Calculated properties

| formula | theory | remark | result |
|---|---|---|---|
| amorphous W60Si40 | r²SCAN | a learned potential made the glass | density 13.59 g/cc; ⟨CN⟩ 12.1; avg. bond length 2.766 Å; energy of formation 0.116 eV/atom |
| amorphous Ge–As–Te–Se (21 at.% Ge, 28 at.% As, 29 at.% Te and 22 at.% Se) | r²SCAN with HSE06's shift | a learned potential made the glass; this method failed a lab check: Tauc gap, between like materials | calculated Tauc-plot optical bandgap 0.937 eV |
| amorphous As–Te–Se (21 at.% As, 29 at.% Te and 50 at.% Se) | r²SCAN+rVV10 | a learned potential made the glass | density 4.847 g/cc; E 15.5 GPa; ⟨CN⟩ 2.27; avg. bond length 2.524 Å; energy of formation 0.0367 eV/atom |
| amorphous TaSrOx (Ta:Sr = 61:39) | r²SCAN+rVV10 | a learned potential made the glass | density 6.684 g/cc; E 72.4 GPa; mean cationic coordination number ⟨CN⟩ 6.24; avg. bond length 2.249 Å; energy of formation -3.21 eV/atom |
| amorphous As–Sb–Se (23 at.% As, 23 at.% Sb and 54 at.% Se) | r²SCAN with HSE06's shift | a learned potential made the glass | n (λ = 1550 nm) 3.190 |
| amorphous Sn50Ge27Ga14Hf9 oxide | r²SCAN with HSE06's shift | a learned potential made the glass | n (λ = 633 nm) 1.981 |
| amorphous Al-Si-B-O-N (cation ratio Al:Si:B = 60:26:14, N/(N+O) = 0.25) | r²SCAN+rVV10 | a learned potential made the glass | density 2.916 g/cc; E 145 GPa; mean cationic coordination number ⟨CN⟩ 4.11; avg. bond length 1.750 Å; energy of formation -2.52 eV/atom |
| amorphous Al83Sc17 oxide | r²SCAN+rVV10 | a learned potential made the glass | density 3.294 g/cc; E 160 GPa; mean cationic coordination number ⟨CN⟩ 4.83; avg. bond length 1.874 Å; energy of formation -3.33 eV/atom |
| amorphous TaZrAlOx (Ta:Zr:Al = 73:22:5) | r²SCAN+rVV10 | a learned potential made the glass | density 7.287 g/cc; E 111 GPa; mean cationic coordination number ⟨CN⟩ 5.98; avg. bond length 2.013 Å; energy of formation -3.16 eV/atom |
| amorphous TaAlBaYOx (Ta:Al:Ba:Y = 50:20:18:12) | r²SCAN | a learned potential made the glass | total dielectric constant (electronic + ionic) 15.3 |
| amorphous Ge–Sb–Te–S (25 at.% Ge, 20 at.% Sb, 15 at.% Te and 40 at.% S) | r²SCAN with HSE06's shift | a learned potential made the glass; this method failed a lab check: Tauc gap, between like materials | calculated Tauc-plot optical bandgap 1.05 eV |
| amorphous Ta34Ge30Ti26Zr10 oxide | r²SCAN+rVV10 | a learned potential made the glass | density 5.291 g/cc; E 78.5 GPa; mean cationic coordination number ⟨CN⟩ 5.07; avg. bond length 1.909 Å; energy of formation -2.76 eV/atom |